Computed values

Calculations on monoclinic intermetallic Sr2PdAg (P21/m) with r2SCAN+SOC (remark: doubtful: it includes the strain energy of another functional's geometry) yield a formation energy from the elements of -0.46 eV atom⁻¹. Calculations on cubic potassium chromium hydride (K3CrH6) (Fm-3m) with BLYP (remark: doubtful: it includes the strain energy of another functional's geometry) yield a formation energy from the elements of -0.33 eV atom⁻¹. Calculations on Ti2TaSi4Ge2 (C2) with PET-OMAD-S (machine-learned potential) yield a formation energy from the elements of -0.57 eV atom⁻¹. With DFT (PBEsol), we obtain for monoclinic GeSi2Sn3 (Cm) a formation energy from the elements of 0.11 eV atom⁻¹. With DFT (PBEsol), we obtain for rhombohedral magnesium bismuth oxide (MgBiO3) (R3) a formation energy from the elements of -1.69 eV atom⁻¹. Calculations on triclinic silver aluminum gallium telluride (Ag4Al3GaTe8) (P1) with HSE06 hybrid DFT yield a formation energy from the elements of -0.42 eV atom⁻¹. Calculations on K2ThAu2Te4 (C2/m) with HSE06 hybrid DFT yield a formation energy from the elements of -1.00 eV atom⁻¹. Calculations on tetragonal intermetallic Sc2PdCu2 (P4/mbm) with r2SCAN+rVV10 yield a formation energy from the elements of -0.42 eV atom⁻¹. Calculations on tetragonal sodium silver tantalum nitride (NaAgTa2N4) (I-4) with WC (remark: doubtful: it includes the strain energy of another functional's geometry) yield a formation energy from the elements of -0.73 eV atom⁻¹. With r2SCAN meta-GGA, we obtain for orthorhombic intermetallic Ti3MoIr (Cmcm) a formation energy from the elements of -0.56 eV atom⁻¹. Calculations on trigonal beryllium zinc telluride (BeZn2Te3) (P3m1) with MACE-MPA-0 (machine-learned potential) yield a formation energy from the elements of -0.43 eV atom⁻¹. With DFT-LDA, we obtain for rhombohedral zinc orthovanadate (R-3m) a formation energy from the elements of -2.31 eV atom⁻¹. With PET-OMat-S (machine-learned potential), we obtain for monoclinic intermetallic PtCdAg3 (Cm) a formation energy from the elements of -0.09 eV atom⁻¹. With revTPSS, we obtain for Y3Ir2RhZn3 (P-62m) (remark: doubtful: it includes the strain energy of another functional's geometry) a formation energy from the elements of -0.63 eV atom⁻¹. With PET-OMat-S (machine-learned potential), we obtain for tetragonal intermetallic Ir3Ni (P4/mmm) a formation energy from the elements of 0.02 eV atom⁻¹. With vdW-DF2, we obtain for monoclinic Ge2I6Sr (C2/m) (remark: doubtful: it includes the strain energy of another functional's geometry) a formation energy from the elements of -1.09 eV atom⁻¹. With r2SCAN+rVV10, we obtain for a nanosheet of monoclinic FI2KSn (P21/m) (1 layer thick) a formation energy from the elements of -1.69 eV atom⁻¹. Calculations on tetragonal intermetallic Sc3Ni2Ga (P4/mmm) with BEEF-vdW (remark: doubtful: it includes the strain energy of another functional's geometry) yield a formation energy from the elements of -0.55 eV atom⁻¹. Calculations on LaAg4Al2 (I4/mmm) with DFT (PBEsol) yield a formation energy from the elements of -0.29 eV atom⁻¹. With WC, we obtain for monoclinic AsScTeY (Cm) (remark: doubtful: it includes the strain energy of another functional's geometry) a formation energy from the elements of -1.49 eV atom⁻¹. Calculations on Sr4Cu2Al3 (C2/m) with r2SCAN meta-GGA yield a formation energy from the elements of -0.16 eV atom⁻¹. Calculations on Cs3Rb2CuBiSb (R3m) with DFT (PBEsol) yield a formation energy from the elements of -0.34 eV atom⁻¹. With HSE06 hybrid DFT, we obtain for tetragonal intermetallic CaMgAg4Au (I-4m2) a formation energy from the elements of -0.27 eV atom⁻¹. With DFT (PBEsol), we obtain for cubic cobalt silicide (Co3Si7) (Im-3m) a formation energy from the elements of -0.48 eV atom⁻¹. With MS1, we obtain for monoclinic In2Sb4Se7Te (Pm) (remark: doubtful: it includes the strain energy of another functional's geometry) a formation energy from the elements of -0.22 eV atom⁻¹. With DFT (PBEsol), we obtain for orthorhombic hafnium zirconium aluminum nitride (HfZr2AlN) (Cmcm) a formation energy from the elements of -1.05 eV atom⁻¹. With DFT (PBEsol), we obtain for monoclinic AlAs3BIn (Pm) a formation energy from the elements of 0.00 eV atom⁻¹. Calculations on monoclinic cadmium mercury zinc selenide (Cd2Hg2ZnSe5) (Cm) with MACE-MPA-0 (machine-learned potential) yield a formation energy from the elements of -0.48 eV atom⁻¹. With LDA+SOC, we obtain for PdPtSe4 (P21/c) (remark: doubtful: it includes the strain energy of another functional's geometry) a formation energy from the elements of -0.27 eV atom⁻¹. With HSE06 hybrid DFT, we obtain for AgCu4 (I4/mmm) (remark: doubtful: it includes the strain energy of another functional's geometry) a formation energy from the elements of 0.06 eV atom⁻¹. With r2SCAN meta-GGA, we obtain for hexagonal magnesium yttrium copper silicide (Mg3Y3CuSi2) (P-62m) a formation energy from the elements of -0.58 eV atom⁻¹. Calculations on monoclinic manganese beryllium telluride (MnBeTe2) (Cm) with DFT (PBEsol) (remark: not the ground state) yield a formation energy from the elements of -0.08 eV atom⁻¹.